DFT results

crystal	symmetry	system	functional	remark	result
Pt3Cu4	R3	-	r2SCAN	-	Vzz(Pt) -3.09 ×10²¹ V/m²; quadrupole asymmetry parameter for platinum 0.98
pyrochlore Y2Ti2O7	-	-	r2SCAN	-	e⁻ polaron eff. mass 2.3 m_0
Y2Cr2Ni15	R-3m	-	r2SCAN	-	net magnetic moment μ 0.32 μB per atom
Ba2BiTaO6	C2/m	Pb on Bi's site, in the growth that favours it most	r2SCAN with HSE06 band edges	The perfect crystal gains by a distortion that a defect or a carrier set off in another calculation, so it is probably unstable at 0 K, and these numbers are for the undistorted form	formation energy (charge +1, Fermi level at VBM) -0.88 eV; formation energy (charge 0, Fermi level at VBM) 0.53 eV; formation energy (charge -1, Fermi level at VBM) 1.18 eV